Computed values

interstitial H at the metastable form of the coincidence interface of C54 TiSi2(001) with N-terminated wurtzite AlN(000-1), one solute atom per 0.79 nm², matched at 4:9 surface cells, rotated by 0.1°, AlN strained by 2.5% and 1.9%, with a the shortest axis and c the longest / DFT (r2SCAN) (remark: not checked against measurements; an idealized interface, with no sites tried inside the AlN; the clean interface may be only metastable; the conductor would break within itself first; includes a transfer of charge that parted faces wouldn't have) / free-surface segregation energy from an interstitial site in bulk TiSi2 (negative if bound) (solute on the AlN fracture surface): -2.98 eV
interstitial N at the coincidence interface of C54 TiSi2(001) with two sheets of graphene, one solute atom per 0.59 nm², matched at 1:4 surface cells, rotated by 0.1°, graphene strained by -2.8% and -3.4%, with a the shortest axis and c the longest / r2SCAN+rVV10 (remark: not checked against measurements; an idealized interface, with no sites tried inside the graphene; may not be fully relaxed) / free-surface segregation energy from an interstitial site in bulk TiSi2 (negative if bound) (solute on the TiSi2 fracture surface): -2.29 eV